Simulation summary

crystal, symmetry, case, functional, remark, result
tetragonal ClI₂RbSn, P4/mmm, external pressure of 4 GPa, GGA-PBE, -, cell volume per atom 37.2 Å³/atom
orthorhombic Cd₄S₃Se, Pmm2, -, GGA-PBE, without LO-TO splitting, highest phonon wavenumber at q = 0 (without LO–TO splitting) 272 1/cm
trigonal N₈Nb₄Ta₃Zr, P3m1, "biaxial ε_∥ = +0.75%, (0001) plane", PET-OMAD-S (machine-learned potential), -, cell volume per atom 10.7 Å³/atom
MoCrTe6, Fm-3m, -, RPBE, doubtful: it includes the strain energy of another functional's geometry, E_f 0.37 eV/atom